Calculated properties

| formula | method | remark | energy barrier for passing through the monolayer from its lowest-energy site [eV] |
|---|---|---|---|
| one copper atom on an unsupported, defect-free hexagonal bilayer of SiO2 | rev-vdW-DF2 on r2SCAN+rVV10 geometries | not checked against measurements | 0.35 |